Simulation summary

Nb<sub>2</sub>MoReSeS<sub>7</sub>, ultrathin sheet, biaxial in-plane strain ε = -1.5%
functional: PET-MAD-S 1.6 (machine-learned potential)
strain energy per atom: 6.136 meV per atom
mean normal membrane stress (tension positive): -2.139 N/m

c-BP, under biaxial strain of +2.4% in the (110) plane
functional: GFN1-xTB (tight binding)
strain energy per atom: 16.45 meV per atom
⟨σ<sub>∥</sub>⟩ (tension positive): 8.823 GPa

MnBi [P63/mmc], +2.4% biaxial strain in the (0001) plane
functional: SevenNet-l3i5 (machine-learned potential)
strain energy per atom: 6.194 meV per atom
⟨σ<sub>∥</sub>⟩ (tension positive): 1.750 GPa

PdPb<sub>2</sub> intermetallic [#140], biaxially strained by +1% in the (001) plane, cell otherwise fixed
functional: PET-OMat-S (machine-learned potential)
strain energy per atom: 1.972 meV per atom
⟨σ<sub>∥</sub>⟩ (tension positive): 1.244 GPa

zinc oxide ZnO [#216], under biaxial strain of +3% in the (111) plane
functional: PET-OMat-S (machine-learned potential)
strain energy per atom: 15.80 meV per atom
⟨σ<sub>∥</sub>⟩ (tension positive): 6.679 GPa

Li<sub>2</sub>Si<sub>2</sub>O<sub>5</sub> [#37], under biaxial strain of +2% in the (001) plane
functional: PET-MAD-S 1.6 (machine-learned potential)
strain energy per atom: 4.993 meV per atom
⟨σ<sub>∥</sub>⟩ (tension positive): 3.482 GPa

BiMn<sub>2</sub>SbO<sub>6</sub> [#146], under biaxial strain of +2.25% in the (0001) plane
functional: DFT (PBEsol)
remark: doubtful
strain energy per atom: 9.967 meV per atom

spinel ZnRh<sub>2</sub>O<sub>4</sub>, under biaxial strain of -1% in the (001) plane
functional: CHGNet 0.3.0 (machine-learned potential)
strain energy per atom: 0.931 meV per atom
⟨σ<sub>∥</sub>⟩ (tension positive): -1.380 GPa

Ti<sub>3</sub>GeO<sub>8</sub> [#156], under biaxial strain of +2% in the (11-20) plane
functional: MACE-MPA-0 (machine-learned potential)
strain energy per atom: 4.298 meV per atom
⟨σ<sub>∥</sub>⟩ (tension positive): 1.543 GPa

In<sub>3</sub>AsSb<sub>2</sub> [#119], under biaxial strain of -0.75% in the (100) plane
functional: MACE-MPA-0 (machine-learned potential)
strain energy per atom: 0.958 meV per atom
⟨σ<sub>∥</sub>⟩ (tension positive): -0.601 GPa

SnSi<sub>2</sub>O<sub>6</sub> [#5], under biaxial strain of -2.25% in the (001) plane
functional: CHGNet 0.3.0 (machine-learned potential)
strain energy per atom: 1.411 meV per atom
⟨σ<sub>∥</sub>⟩ (tension positive): -0.788 GPa

ordered Ta<sub>0.5</sub>Nb<sub>0.5</sub>Ir [#123], under biaxial strain of +0.8% in the (001) plane
functional: MACE-MPA-0 (machine-learned potential)
strain energy per atom: 3.055 meV per atom
⟨σ<sub>∥</sub>⟩ (tension positive): 3.761 GPa